Relaxed structures from a DFT study of the aqueous oxidation of the Si-H bond of Si(OH)-H on an edge of a ten-atom cage cut from silicon and capped with H, as on a (100) face (a cluster model of silicon) by H2O2 with F⁻; 3 further explicit waters, its parts already together, multistep oxidation

They can include metastable forms and fragments. Learned potentials proposed many of the starting structures.

The reactants' complex (1 F, 24 H, 6 O and 10 Si atoms, charge -1, singlet), relaxed in B3LYP-D4 in a continuum of water:
41
pbc="F F F"
O -0.951 0.648 2.061
Si -0.699 1.472 0.641
H -1.688 2.584 0.517
Si -0.909 0.066 -1.234
Si -0.465 1.274 -3.198
Si 1.707 2.154 -3.129
Si 3.237 0.386 -2.927
Si 2.813 -0.815 -0.955
Si 0.635 -1.691 -1.049
Si 3.076 0.669 0.845
Si 1.467 2.374 0.705
Si 1.873 3.577 -1.271
O -2.526 -2.512 3.735
O -1.62 -3.13 2.796
F -3.193 -0.336 2.567
O -4.552 -1.04 0.47
O 0.473 -1.489 2.956
O -2.904 -3.318 0.293
H 0.042 -0.654 2.644
H -2.292 -0.484 -1.317
H -0.612 0.38 -4.381
H -1.452 2.381 -3.343
H 1.983 2.924 -4.378
H 3.116 -0.512 -4.11
H 4.627 0.921 -2.902
H 3.801 -1.928 -0.834
H 0.53 -2.588 -2.234
H 0.358 -2.506 0.163
H 4.435 1.277 0.767
H 2.977 -0.046 2.145
H 1.599 3.288 1.878
H 0.893 4.691 -1.406
H 3.236 4.176 -1.21
H -2.814 -1.67 3.261
H -1.879 0.272 2.253
H -4.308 -0.44 -0.25
H -4.048 -0.708 1.263
H 0.755 -1.304 3.864
H -0.795 -2.567 2.875
H -3.504 -2.54 0.284
H -2.423 -3.238 1.145

The products' complex (1 F, 24 H, 6 O and 10 Si atoms, charge -1, singlet), relaxed in B3LYP-D4 in a continuum of water:
41
pbc="F F F"
O 2.376 -0.577 0.304
Si 0.886 -0.147 0.869
H 0.828 1.914 1.902
Si -0.099 -2.104 1.717
Si -0.294 -3.686 -0.003
Si -1.597 -2.806 -1.746
Si -3.73 -2.275 -0.92
Si -3.555 -0.682 0.795
Si -2.236 -1.566 2.524
Si -2.562 1.261 -0.07
Si -0.421 0.755 -0.88
Si -0.594 -0.855 -2.577
O 2.444 3.665 -0.524
O 1.01 0.951 2.106
F 3.815 1.435 -0.393
O 3.302 0.906 -2.95
O 0.658 3.509 1.51
O 3.852 1.784 2.292
H 2.965 0.175 -0.001
H 0.732 -2.662 2.825
H 1.057 -4.046 -0.517
H -0.93 -4.933 0.509
H -1.723 -3.816 -2.837
H -4.576 -1.737 -2.023
H -4.391 -3.506 -0.402
H -4.916 -0.364 1.319
H -2.128 -0.576 3.632
H -2.898 -2.784 3.071
H -3.423 1.808 -1.157
H -2.468 2.299 0.994
H 0.208 1.983 -1.444
H 0.767 -1.174 -3.099
H -1.399 -0.332 -3.716
H 2.958 2.813 -0.489
H 2.683 0.161 -2.924
H 2.939 1.479 2.445
H 3.504 1.094 -2
H 1.276 3.614 0.738
H -0.226 3.701 1.162
H 3.949 1.698 1.316
H 1.956 3.623 -1.36

An intermediate (1 F, 24 H, 6 O and 10 Si atoms, charge -1, singlet), relaxed in B3LYP-D4 in a continuum of water:
41
pbc="F F F"
O 0.738 1.22 -1.843
Si 1.12 0.592 -0.199
H 2.6 0.741 -0.43
Si -0.39 -1.216 -0.534
Si -2.24 -0.43 -1.742
Si -3.244 1.361 -0.601
Si -4.016 0.544 1.461
Si -2.212 -0.29 2.712
Si -1.237 -2.041 1.49
Si -0.719 1.481 3.094
Si 0.092 2.307 1.055
Si -1.746 3.114 -0.16
O 2.682 0.252 2.082
O 1.612 -0.401 1.34
F 5.417 -0.625 -2.052
O 3.457 -2.037 -2.14
O 1.621 -0.632 -3.577
O 2.868 -2.607 0.456
H 3.154 -2.239 -1.216
H 0.205 -2.357 -1.293
H -3.271 -1.501 -1.883
H -1.863 -0.017 -3.123
H -4.409 1.872 -1.386
H -5.022 -0.534 1.237
H -4.697 1.634 2.217
H -2.728 -0.805 4.016
H -0.193 -2.725 2.303
H -2.306 -3.052 1.232
H -1.462 2.542 3.837
H 0.385 1.032 3.986
H 0.996 3.468 1.334
H -1.308 3.741 -1.44
H -2.488 4.164 0.598
H 3.338 0.449 1.383
H 1.246 0.081 -2.989
H 2.722 -1.559 -2.607
H 4.584 -1.211 -2.082
H 0.856 -1.149 -3.87
H 1.215 2.035 -2.065
H 2.278 -3.368 0.562
H 2.365 -1.834 0.835

An intermediate (1 F, 24 H, 6 O and 10 Si atoms, charge -1, singlet), relaxed in B3LYP-D4 in a continuum of water:
41
pbc="F F F"
O -0.84 1.107 -1.075
Si -0.316 0.908 1.026
H -0.987 2.225 1.116
Si -1.587 -1.072 1.013
Si -1.543 -2.114 -1.088
Si 0.678 -2.431 -1.773
Si 1.683 -3.884 -0.225
Si 1.685 -2.898 1.907
Si -0.539 -2.504 2.55
Si 2.94 -0.917 1.776
Si 1.896 0.571 0.29
Si 1.933 -0.447 -1.821
O -0.865 1.075 3.625
O 0.256 0.853 2.713
F -0.07 3.327 -2.011
O -2.533 4.125 -2.08
O 1.201 4.59 -0.117
O -3.486 1.678 -1.334
H -1.821 1.204 -1.176
H -3.005 -0.858 1.428
H -2.312 -1.343 -2.101
H -2.18 -3.46 -0.992
H 0.704 -3.071 -3.122
H 0.939 -5.175 -0.187
H 3.083 -4.185 -0.639
H 2.327 -3.835 2.878
H -0.57 -1.911 3.92
H -1.246 -3.814 2.631
H 3.117 -0.318 3.127
H 4.299 -1.272 1.271
H 2.667 1.85 0.252
H 3.339 -0.819 -2.155
H 1.458 0.464 -2.896
H -0.885 0.238 4.125
H -2.74 4.42 -2.98
H -3.265 2.587 -1.665
H -1.566 3.87 -2.099
H 0.727 4.09 -0.836
H -0.477 1.968 -1.46
H -3.915 1.232 -2.08
H 1.816 3.946 0.264
